DFT results

Task: estimate the r²SCAN ΔSCF on r²SCAN+rVV10 geometries result for a surface Ti atom (bonded to 5 N, and to N of the adsorbate; 0.1 Å below the adsorbate-free surface's top heavy atom) beside intact adsorbed Zr(NMe2)4 on bare TiN(100) (coverage 0.86 per nm²) (remark: its lab check passed, but had no case like this).
Answer: E_B(Ti 2p3/2) − E_B(substrate Ti 2p3/2) -0.09 eV, Ti 2p3/2 initial-state shift vs. the substrate line -0.12 eV and ΔBE_final(Ti 2p3/2) vs. substrate peak 0.03 eV

Q: What does harmonic transition-state theory on RPBE//rev-vdW-DF2 give for the CHCHCCH* → C2H2* + CHC* reaction on silicon-terminated IrSi(011) (axes b < a < c)?
A: The log10 k_fwd (s⁻¹) at 200 °C is -11.5, the log10 k_fwd (s⁻¹) at 300 °C is -7.1, the log10 k_fwd (s⁻¹) at 400 °C is -4.0 and the log₁₀(k_−1/s⁻¹), reverse step, per site with θ = 1 for each reacting adsorbate, T = 300 °C is 1.4.

Q: What does HSE06 ΔSCF give for an O atom (bonded to 2 Si at 1.61 to 1.63 Å with an angle of 166°; 1.6 Å from the defect's centre; 0.4 Å into the amorphous SiO2 from the interface) at a Si dangling bond (backed by two Si and one O) (charge 0; spin moment 1 μB; 0.8 Å into the Si0.75Ge0.25 from the interface) in a stack of SiO2/Si0.75Ge0.25(001) system with the in-plane lattice parameter fixed to that of Si (remark: atoms' shifts narrowly missed their lab check; one small model of the interface; the alloy is an ordered stand-in; the mean of any spin-split line)?
A: The O 1s core-level shift with respect to the mean binding energy in the interior of a-SiO2 without the defect is -1.06 eV.

Q: What does rev-vdW-DF2 give for solid Ti2(C10H15N)2(NMe2)4 (C10H15N has SMILES [N-2]C12CC3CC(CC(C3)C1)C2) (2 formula units per primitive cell of the P21/c molecular crystal)?
A: The mass density is 1.259 g/cm3 and the lattice parameter along the unique axis is 18.299 angstrom.

Task: estimate the r²SCAN on HSE06 geometries result for a H_i-Ti_Si pair in beta-silicon nitride (charge -2, spin 1/2, about Cs symmetry, nucleus: Si with 4 N at 1.69 to 1.76 Å, 3.28 Å from the atom with the most spin, mean of 2 alike).
Answer: site spin magnetisation (Voronoi-cell integration) 0.006 electrons

Task: estimate the HSE06 result for a Vac_P-Vac_Ga pair in cubic gallium phosphide (most stable configuration of each charge state) (remark: it may have changed its form; not checked against measurements).
Answer: ε(+1/0) − E_VBM at -2% (001) biaxial strain, lowest-energy orientation 0.354 eV

Task: estimate the r²SCAN molecular dynamics result for the recoil ejection of Cl from the surface of Si(111), with one H on each top Si atom, then modified (H replaced by Cl: 2.6 per nm²) (kick along the outward normal to the Cl atom, which has 1 Cl-Si bond to the surface and is outermost, 1.15 nm² cell at 0 K, one trajectory after a recoil of 4.929 eV).
Answer: height gained by the chlorine atom after 10.27 fs 0.51 angstrom, height gained by the chlorine atom after 22.81 fs 1.04 angstrom, height gained by the chlorine atom after 38.21 fs 1.55 angstrom, height gained by the chlorine atom after 55.81 fs 2.01 angstrom and height gained by the chlorine atom after 80.01 fs 2.51 angstrom

Q: What does HSE06 give for the Vac_O defect in baddeleyite (zirconia) (O sublattice position coordinated by 4 Zr atoms, mean separation 2.21 Å, total spin magnetization 1 μB (charge state +1), 0 μB (charge state 0), metastable state of the +1 defect) (remark: the host also self-traps holes; such values missed their lab check)?
A: The photoluminescence linewidth at 0 K for recombination of a valence-band hole with the defect in charge state 0 is 0.50 eV.

Task: estimate the CCSD(T)//ωB97X-D3(BJ) result for the gas-phase dissociation IrFCl3 → IrCl3 + F (remark: not checked against measurements).
Answer: bond cleavage energy at 0 K 3.10 eV

Task: estimate the r2SCAN result for a Zn atom (bonded to 4 O; 3.40 Å from the defect) at an O vacancy (charge 0; the missing O was bonded to 1 In, 1 Ga and 1 Zn; nearest metals Ga at 1.5 Å, In at 1.7 Å, Zn at 2.3 Å, In at 3.2 Å and Zn at 3.4 Å) in amorphous 4:2:3 indium-gallium-zinc oxide (remark: not checked against measurements; a learned potential made the glass; with the core hole its sign may differ).
Answer: Zn 1s BE shift (initial state only) vs. mean Zn BE of the defect-free film 0.13 eV and defect-induced initial-state shift in the Zn 1s binding energy of the same atom -0.04 eV

Q: What does transition-state theory on rev-vdW-DF2 on r²SCAN+rVV10 geometries give for one NH3 molecule on free-standing nanoporous graphene (a C10 unit of two fused rings removed, 8 edge atoms each passivated by one H) (remark: not checked against measurements; rough, by a factor of ten or more; no tunnelling)?
A: The log10(k/s⁻¹) for crossing the permeation barrier, per pore, from the gas at 1 bar and 25 °C is 3.7 and the log10(k/s⁻¹) for crossing the permeation barrier, per pore, from the gas at 1 bar and 400 °C is 5.1.

Q: What does PBE0-D3(BJ)/SMD//B3LYP-D4 give for the aqueous cleavage of the Hf-N bond of Hf(NH2)3-NHHf(NH2)3 (a cluster model of a nitrogen-rich nitride of Hf) by F⁻ (3 extra explicit H2O, [etchant] = 1 M, incoming ligand coordinates to the metal first) (remark: this method missed its lab check; the change with temperature is unreliable; the metal has fewer neighbors than in many solids, so may react far more easily than its film; the metal may hold too few waters; ωB97M-V's barriers on metals are below measured ones; forms with a further bridge, which can be much lower, were left out)?
A: The log10 of the reaction rate per bond in 1/s from the Eyring equation at 80 °C with 1 M etchant is 8.0.